Computed values

[PET-MAD-S 1.6 (machine-learned potential)] Hf8C3N3 (space group P-1), neutral C vacancy (site 1 of 2), 28-atom cell, from the pure elements: defect formation energy = 2.30 eV
[CAM-B3LYP] LaTaO4 (space group Cmc21), Rh substituting for Ta, 1 in 4: net spin moment of the cell = 2 μB, largest spin moment on one atom = 0.867 μB
[PBEsol] cubic CaAuAgIn(110) slab (space group No. 216), slab thickness = 9.8 Å (remark: doubtful): density of states within about 0.2 eV of the Fermi level = 0.508 states/eV per atom
[r2SCAN] Sr2Pd5Au5 (space group Pmmm), Ca substituting for Sr (next to 6 Au and 12 Pd), 1 in 4: substitution energy = 0.25 eV